Computed values

r²SCAN+rVV10 predicts that BaCdFSb(102) surface (No. 129) (terminated by CdF over Sb) has a filled surface states above valence top of 0.21 eV and a tensile surface stress averaged over directions of 0.5 N/m.
DFT (r2SCAN) gives orthorhombic lithium superoxide(010) surface (terminated by O over Li) a filled surface states above valence top of 0.16 eV and a tensile surface stress averaged over directions of 0.9 N/m.
r²SCAN+rVV10 gives the (110) surface of rock-salt CaTe (Fm-3m) (ending in CaTe over CaTe) a filled surface states above valence top of 0.30 eV and a tensile surface stress averaged over directions of 0.6 N/m.
DFT (r2SCAN) gives the (010) surface of ZrMo2O8 (Pmn21) (ending in half a plane of O over O, Mo, 2 O, Zr, half a plane of O and O) a filled surface states above valence top of 1.46 eV and a tensile surface stress averaged over directions of 0.2 N/m.
DFT (r2SCAN) predicts that Ba5O6Sr(131) surface (No. 12) (terminated by Ba5O6Sr over Ba5O6Sr) has a filled surface states above valence top of 0.15 eV and a tensile surface stress averaged over directions of 1.5 N/m.
r²SCAN+U predicts that Ca2NiO6W(010) surface (No. 14) (terminated by O over O) has a filled surface states above valence top of 0.34 eV, an empty surface states below conduction bottom of 0.43 eV and a tensile surface stress averaged over directions of 0.2 N/m.
r²SCAN+rVV10 predicts that Ba2CaTe3(10-11) surface (No. 164) (terminated by a half layer of Te over Ba, Te and Ca) has a filled surface states above valence top of 0.18 eV and a tensile surface stress averaged over directions of 0.2 N/m.
DFT (r2SCAN) gives O5Pr2S2Ti2(107) surface (No. 139) (terminated by S over PrO, Ti, S, O, O, O, PrO and Ti) (remark: 4f levels left out) a filled surface states above valence top of 0.31 eV and a tensile surface stress averaged over directions of 0.2 N/m.
DFT (r2SCAN) predicts that LiO2Tb(001) surface (No. 62) (terminated by Li over a half layer of O, O and Tb) (remark: 4f levels left out) has a filled surface states above valence top of 0.49 eV, an empty surface states below conduction bottom of 1.12 eV and a tensile surface stress averaged over directions of 0.2 N/m.
r²SCAN+U gives the (010) surface of Sr2Cr3O8 (P-1) (ending in O over O and Sr) a filled surface states above valence top of 0.27 eV and a tensile surface stress averaged over directions of 1.0 N/m.
r²SCAN+U gives BaCoO2(01-11) surface (No. 152) (terminated by a half layer of O over a half layer of Ba, a half layer of O and Co) a filled surface states above valence top of 0.20 eV and a tensile surface stress averaged over directions of 0.6 N/m.
DFT (r2SCAN) predicts that tetragonal barium tungstate(110) surface (terminated by O over O) has a filled surface states above valence top of 0.58 eV and a tensile surface stress averaged over directions of 0.7 N/m.